gas-phase reaction AuCl(NH3) → AuCl + NH3 by r²SCAN-D4//PBE0-D3(BJ) (remark: this method missed its lab check) -> bond strength as the dissociation enthalpy at T = 298 K 199.4 kJ/mol
gas-phase reaction WO2(NEt2)2 → WO2(NEt2) + NEt2 by ωB97M-V//PBE0-D3(BJ) (remark: not checked against measurements) -> bond strength as the dissociation enthalpy at T = 298 K 360.6 kJ/mol, reaction Gibbs free energy at 298 K and 1 bar 298 kJ/mol, reaction Gibbs free energy at 500 K and 1 bar 254 kJ/mol, reaction Gibbs free energy at 700 K and 1 bar 211 kJ/mol
the gas-phase reaction CrBr2 → CrBr + Br by ωB97M(2)//PBE0-D3(BJ) -> bond strength as the dissociation enthalpy at T = 298 K 319.8 kJ/mol
gas-phase reaction GeCl3(NH2) → GeCl2(NH2) + Cl by r²SCAN-D4//PBE0-D3(BJ) -> bond strength as the dissociation enthalpy at T = 298 K 364.6 kJ/mol
gas-phase reaction HfCp(NEtMe)3 → HfCp(NEtMe)2 + NEtMe by ωB97M-V//PBE0-D3(BJ) (remark: not checked against measurements) -> bond strength as the dissociation enthalpy at T = 298 K 376.1 kJ/mol, reaction Gibbs free energy at 298 K and 1 bar 314 kJ/mol, reaction Gibbs free energy at 500 K and 1 bar 271 kJ/mol, reaction Gibbs free energy at 700 K and 1 bar 229 kJ/mol
gas-phase reaction AlEt3(PMe3) → AlEt3 + PMe3 by ωB97M-V//PBE0-D3(BJ) (remark: this method missed its lab check) -> bond strength as the dissociation enthalpy at T = 298 K 92.9 kJ/mol, reaction Gibbs free energy at 298 K and 1 bar 41 kJ/mol, reaction Gibbs free energy at 500 K and 1 bar 5 kJ/mol, reaction Gibbs free energy at 700 K and 1 bar -31 kJ/mol
gas-phase reaction ZnH(OtBu) → Zn(OtBu) + H by r²SCAN-D4//PBE0-D3(BJ) -> bond strength as the dissociation enthalpy at T = 298 K 331.1 kJ/mol
the gas-phase reaction TiCpH3 → TiCpH2 + H by ωB97M-V//PBE0-D3(BJ) (remark: not checked against measurements) -> bond strength as the dissociation enthalpy at T = 298 K 227.2 kJ/mol, reaction Gibbs free energy at 298 K and 1 bar 186 kJ/mol, reaction Gibbs free energy at 500 K and 1 bar 156 kJ/mol, reaction Gibbs free energy at 700 K and 1 bar 127 kJ/mol
gas-phase reaction SiF3I → SiF3 + I by r²SCAN-D4//PBE0-D3(BJ) -> bond strength as the dissociation enthalpy at T = 298 K 316.5 kJ/mol
gas-phase reaction MgPh2 → MgPh + Ph by r²SCAN-D4//PBE0-D3(BJ) (remark: not checked against measurements) -> bond strength as the dissociation enthalpy at T = 298 K 270.3 kJ/mol
gas-phase reaction TaCl4(NHEt) → TaCl4 + NHEt by ωB97M(2)//PBE0-D3(BJ) (remark: not checked against measurements) -> bond strength as the dissociation enthalpy at T = 298 K 343.2 kJ/mol
gas-phase reaction WPhCl5 → WCl5 + Ph by r²SCAN-D4//PBE0-D3(BJ) (remark: not checked against measurements; spin-orbit coupling is treated only roughly) -> bond strength as the dissociation enthalpy at T = 298 K 141.8 kJ/mol
gas-phase reaction RhH(PF3)4 → RhH(PF3)3 + PF3 by CCSD(T)//PBE0-D3(BJ) (remark: not checked against measurements) -> bond strength as the dissociation enthalpy at T = 298 K 130.8 kJ/mol
the gas-phase reaction Zr(MeCp)2Me(OMe) → Zr(MeCp)2(OMe) + Me by ωB97M(2)//PBE0-D3(BJ) (remark: not checked against measurements) -> bond strength as the dissociation enthalpy at T = 298 K 254.4 kJ/mol
gas-phase reaction Hf(nBu)Cl3 → HfCl3 + nBu by PBE0-D3(BJ) (remark: not checked against measurements) -> bond strength as the dissociation enthalpy at T = 298 K 298.0 kJ/mol, entropy change of the reaction at 298 K and 1 bar 184 J/(mol K)
gas-phase reaction Sc(tfac)3 → Sc(tfac)2 + tfac, tfac: trifluoroacetylacetonato by r²SCAN-D4//PBE0-D3(BJ) (remark: not checked against measurements; the functionals disagree widely) -> bond strength as the dissociation enthalpy at T = 298 K 415.3 kJ/mol
gas-phase reaction BMe2(NHEt) → BMe2 + NHEt by ωB97M(2)//PBE0-D3(BJ) (remark: not checked against measurements) -> bond strength as the dissociation enthalpy at T = 298 K 551.7 kJ/mol
gas-phase reaction SnMe3Br → SnMe2Br + Me by ωB97M(2)//PBE0-D3(BJ) -> bond strength as the dissociation enthalpy at T = 298 K 294.5 kJ/mol
the gas-phase reaction Zr(NCO)4 → Zr(NCO)3 + NCO by ωB97M(2)//PBE0-D3(BJ) (remark: not checked against measurements) -> bond strength as the dissociation enthalpy at T = 298 K 500.2 kJ/mol
the gas-phase reaction Ba(iPrCp)2 → Ba(iPrCp) + iPrCp by PBE0-D3(BJ) (remark: not checked against measurements) -> bond strength as the dissociation enthalpy at T = 298 K 360.8 kJ/mol, entropy change of the reaction at 298 K and 1 bar 210 J/(mol K)
gas-phase reaction SnCl(OiPr)3 → Sn(OiPr)3 + Cl by ωB97M(2)//PBE0-D3(BJ) -> bond strength as the dissociation enthalpy at T = 298 K 373.9 kJ/mol
gas-phase reaction NBr3 → NBr2 + Br by PBE0-D3(BJ) (remark: not checked against measurements) -> bond strength as the dissociation enthalpy at T = 298 K 105.2 kJ/mol, entropy change of the reaction at 298 K and 1 bar 138 J/(mol K)
gas-phase reaction SBr2 → SBr + Br by PBE0-D3(BJ) (remark: not checked against measurements) -> bond strength as the dissociation enthalpy at T = 298 K 205.1 kJ/mol, entropy change of the reaction at 298 K and 1 bar 116 J/(mol K)
the gas-phase reaction HfCl3(OCH2CF3) → HfCl3 + OCH2CF3 by PBE0-D3(BJ) (remark: not checked against measurements) -> bond strength as the dissociation enthalpy at T = 298 K 492.2 kJ/mol, entropy change of the reaction at 298 K and 1 bar 178 J/(mol K)
gas-phase reaction GeCl3(OtBu) → GeCl3 + OtBu by r²SCAN-D4//PBE0-D3(BJ) (remark: not checked against measurements) -> bond strength as the dissociation enthalpy at T = 298 K 332.0 kJ/mol
gas-phase reaction AsCl2(OiPr) → AsCl2 + OiPr by ωB97M(2)//PBE0-D3(BJ) (remark: not checked against measurements) -> bond strength as the dissociation enthalpy at T = 298 K 327.9 kJ/mol
gas-phase reaction S(NEtMe)2 → S(NEtMe) + NEtMe by ωB97M(2)//PBE0-D3(BJ) (remark: not checked against measurements) -> bond strength as the dissociation enthalpy at T = 298 K 206.0 kJ/mol
gas-phase reaction HfI2 → HfI + I by CCSD(T)//PBE0-D3(BJ) (remark: not checked against measurements; spin-orbit coupling is treated only roughly) -> bond strength as the dissociation enthalpy at T = 298 K 378.1 kJ/mol
gas-phase reaction SnF4(NH2Me) → SnF4 + MeNH2 by r²SCAN-D4//PBE0-D3(BJ) (remark: not checked against measurements) -> bond strength as the dissociation enthalpy at T = 298 K 136.0 kJ/mol
the gas-phase reaction SnMe3(NHEt) → SnMe3 + NHEt by ωB97M-V//PBE0-D3(BJ) (remark: not checked against measurements) -> bond strength as the dissociation enthalpy at T = 298 K 290.7 kJ/mol, reaction Gibbs free energy at 298 K and 1 bar 240 kJ/mol, reaction Gibbs free energy at 500 K and 1 bar 204 kJ/mol, reaction Gibbs free energy at 700 K and 1 bar 168 kJ/mol
the gas-phase reaction LaCl3(NHMe2) → LaCl3 + HNMe2 by CCSD(T)//PBE0-D3(BJ) (remark: not checked against measurements) -> bond strength as the dissociation enthalpy at T = 298 K 141.7 kJ/mol
gas-phase reaction Ag(dmamp) → Ag + dmamp, dmamp: 1-dimethylamino-2-methyl-2-propoxo by PBE0-D3(BJ) (remark: not checked against measurements) -> bond strength as the dissociation enthalpy at T = 298 K 187.0 kJ/mol, entropy change of the reaction at 298 K and 1 bar 144 J/(mol K)